DFT results

At the DFT-r2SCAN level, ScTiN in P-6m2 (on the lattice of ScZrN) shows a mean nearest-neighbor separation of 2.362 Å and an average first-shell bond length around the Ti site of 2.973 Å.
According to TPSS, CsCl-type LiPd in Pm-3m has an electronic DOS in a window of about ±0.2 eV centered on the Fermi energy of 0.354 states/eV per atom and a mean Fermi velocity ⟨vF⟩ of 7.517 10⁵ m/s.